PBEsol ΔSCF on HSE06 geometries run on SiO2 on Si(001) under 1.5% biaxial compression, Si atom (bonded to 4 O at 1.61 to 1.62 Å; bonded to the added O; 3.4 Å into the amorphous SiO2 from the interface) at interstitial O (charge -1; spin moment 1 μB; 4.1 Å into the amorphous SiO2 from the interface) in a stack (remark: atoms' shifts narrowly missed their lab check; one small model of the interface; includes a wider rearrangement of the stack; atoms move off their sites; a lower structure may be missing; the frozen core made Si's shifts 12% too large in test molecules; not converged with the cell's size) finished: Si 2p initial-state shift referenced to the same atom without the defect = -0.30 eV